{"compound": "hexagonal ordered LaRu₃Si₀.₅Ge₁.₅", "space_group": "#187", "method": "optB88-vdW", "remark": "doubtful: it includes the strain energy of another functional's geometry", "LaRu₃Ge₂–LaRu₃Si₂ mixing energy (P6/mmm endmembers as reference) [meV/atom]": 1.509}